Computed values

According to r²SCAN ΔSCF on r²SCAN+rVV10 geometries, a C atom (in C4H12NSi; bonded to 3 H and C; one of 2 alike) of the adsorbed product of the step O-H* + SiH2(NEt2)2 → O-SiH2(NEt2)* + HNEt2 on Ge(100)-(2×1), with one OH and one H on each dimer, and every OH on the same side of the row (coverage 0.78 per nm²) (remark: its lab check passed, but had no case like this; the product may have lower forms) has a binding energy E_b of the carbon 1s level with respect to the vacuum level of the surface without adsorbates (calibrated to one measured line) of 289.61 eV.
According to r²SCAN ΔSCF on r²SCAN+rVV10 geometries, a C atom (in CH3Ga; bonded to 3 H and Ga) of the adsorbed product of the step O-H* + O-GaMe2* → (O)2GaMe* + CH4 (earlier: GaMe3 binds at O-H and loses Me as CH4) on hydroxylated rutile SnO2(110), 4.7 OH_t and 4.7 OH_b per nm² (coverage 0.78 per nm²) (remark: its lab check passed, but had no case like this; the product may have lower forms) has a binding energy E_b of the carbon 1s level with respect to the vacuum level of the surface without adsorbates (calibrated to one measured line) of 289.07 eV.